Computed values

revPBE run on Hf8Al3Ge (space group P422), Ga substituting for Al (site 2 of 3), 1 in 6 (remark: doubtful: it includes the strain energy of another functional's geometry) finished: energy of substitution = -0.2 eV
DFT (PBE) run on Ti3MoAl2N2 (space group P3m1), B substituting for N (next to 6 Ti), 1 in 8 finished: a-axis lattice constant = 3.021 angstrom, c = 13.56 angstrom, avg. dopant–NN distance (6 neighbors) = 2.139 angstrom, ΔV/V (per-atom volumes) = 1.497 %
r2SCAN meta-GGA run on SnCSi4 (space group P2/c, #13) (remark: doubtful: it includes the strain energy of another functional's geometry) finished: E_f = 0.3 eV atom⁻¹
PET-OMat-S+D3(BJ) (machine-learned potential) run on ZrSnS4 (space group P2/m, #10), nanosheet, 2 monolayers finished: cleaving energy = 0.4 J m-2